First-principles data

According to r2SCAN on HSE06 geometries, Ag replacing Al (Ag_Al) in alpha-aluminium oxide in R3̄c (charge 0, spin 1, about C3 symmetry) has a total spin-up minus spin-down population of the Ag atoms of 0.81 electrons, a total spin-up minus spin-down population of the Al atoms of -0.01 electrons and a total spin-up minus spin-down population of the O atoms of 1.20 electrons.